DFT results

Sr₄Au₃Bi in I4/mmm, tetragonal, Ag atom occupying an Au lattice site (Ag_Au) (site 1 of 2), 1 in every 15 substituted by PET-OMat-S (machine-learned potential) → ΔE_sub 0.85 eV
WC-type tungsten mononitride, Ni atom occupying a W lattice site (Ni_W), 1 in every 18 substituted by r2SCAN → ΔE_sub -1.41 eV
Mo₇RuN₈ in P3m1, trigonal, F atom occupying a N lattice site (F_N) (site 4 of 4), 1 in every 16 substituted by LDA (remark: doubtful: it includes the strain energy of another functional's geometry) → ΔE_sub 0.91 eV
CsLa2CuSe4 in Cmcm, Sb substituting for Se (next to 1 Cu), 1 in 16 by r2SCAN → ΔE_sub 3.16 eV
Ti₃AlN₂ in P6₃/mmc, hexagonal, Mo atom occupying a Ti lattice site (Mo_Ti) (6-fold site), 1 in every 24 substituted by SevenNet-0 (machine-learned potential) → ΔE_sub 2.82 eV
Sn₃ZnO₄ in Amm2, orthorhombic, Ga atom occupying a Zn lattice site (Ga_Zn) (site 1 of 2), 1 in every 4 substituted by r2SCAN+rVV10 → ΔE_sub 0.07 eV
CaPdPtGe₂ in Cmme, orthorhombic, As atom occupying a Ge lattice site (As_Ge) (5-fold site), 1 in every 12 substituted by r2SCAN → ΔE_sub -0.28 eV
ZnTa₂N₄ in I4₁/amd, tetragonal, Cu atom occupying a Zn lattice site (Cu_Zn), 1 in every 4 substituted by PBEsol → ΔE_sub 2.05 eV
Ga₅Al₃Sb₈ in Cm, monoclinic, Se atom occupying a Sb lattice site (Se_Sb) (site 2 of 8), 1 in every 24 substituted by PBEsol (remark: doubtful) → ΔE_sub -0.14 eV
Cu2GeTe3 in Cm, B substituting for Ge, 1 in 5 by optPBE-vdW (remark: doubtful: it includes the strain energy of another functional's geometry) → ΔE_sub 1.01 eV
TiTaMo₂ in P4/mmm, tetragonal, Zr atom occupying a Ta lattice site (Zr_Ta), 1 in every 8 substituted by PBEsol → ΔE_sub 0.65 eV
alpha-silver gallium oxide in R3̄m, rhombohedral, Ru atom occupying a Ga lattice site (Ru_Ga), 1 in every 7 substituted by PBEsol → ΔE_sub 3.22 eV
MgCu₂SiSe₄ in Pmn2₁, orthorhombic, Ni atom occupying a Cu lattice site (Ni_Cu), 1 in every 8 substituted by PBEsol → ΔE_sub 0.71 eV
Hf₄SeS in P6̄m2, hexagonal, Zr atom occupying a Hf lattice site (Zr_Hf) (3-fold site), 1 in every 16 substituted by PBEsol → ΔE_sub -0.08 eV
ZrSn₄S₇Se₃ in P3m1, trigonal, I atom occupying a Se lattice site (I_Se) (site 1 of 3), 1 in every 9 substituted by SevenNet-0+D3(BJ) (machine-learned potential) → ΔE_sub -0.48 eV
Y₅SnSe₄ in I4/m, tetragonal, I atom occupying a Se lattice site (I_Se), 1 in every 12 substituted by r2SCAN+SOC (remark: doubtful: it includes the strain energy of another functional's geometry) → ΔE_sub 2.40 eV